Y₂Se₃ [C2/c] | r2SCAN+rVV10 | gap slope with pressure: -67.3 meV/GPa | calculated gap slope with log volume: 3.26 eV | calculated least direct gap slope with log volume: 3.10 eV | hydrostatic bulk modulus: 48.5 GPa
Ba₂YNbO₆ [I4/m] | r2SCAN | gap slope with pressure: 19.5 meV/GPa | calculated gap slope with log volume: -2.80 eV | calculated least direct gap slope with log volume: -3.04 eV | hydrostatic bulk modulus: 143 GPa
β-PbO [Pbcm] | r2SCAN+rVV10 | gap slope with pressure: -52.0 meV/GPa | calculated gap slope with log volume: 1.30 eV | calculated least direct gap slope with log volume: 2.68 eV | hydrostatic bulk modulus: 24.9 GPa [observed: bulk modulus = 22.7 GPa (massicot, single crystal, isothermal, single-crystal XRD compression)]
Ba₂SiTe₂S₂ [P2₁/m] | r2SCAN+rVV10 | gap slope with pressure: -107 meV/GPa | calculated gap slope with log volume: 3.45 eV | hydrostatic bulk modulus: 32.3 GPa
C₁₂H₁₀Br₂CdN₄S₂ [C2/c] | r2SCAN+rVV10 | gap slope with pressure: 44.6 meV/GPa | calculated gap slope with log volume: -0.85 eV | calculated least direct gap slope with log volume: -1.02 eV | hydrostatic bulk modulus: 19.0 GPa
MnFe3Sb2(PO4)6 [P1] | r2SCAN+U | gap slope with pressure: 37.7 meV/GPa | calculated gap slope with log volume: -1.85 eV | calculated least direct gap slope with log volume: -1.63 eV | log moment slope with log volume: 0.01 | hydrostatic bulk modulus: 49.2 GPa
Cu₂ZnGeTe₂S₂ [C2] | r2SCAN | gap slope with pressure: 50.6 meV/GPa | calculated gap slope with log volume: -3.35 eV | calculated least direct gap slope with log volume: -3.35 eV | hydrostatic bulk modulus: 66.2 GPa
SrCaLaSbO₆ [P-1] | r2SCAN | gap slope with pressure: 30.2 meV/GPa | calculated gap slope with log volume: -3.95 eV | calculated least direct gap slope with log volume: -5.28 eV | hydrostatic bulk modulus: 131 GPa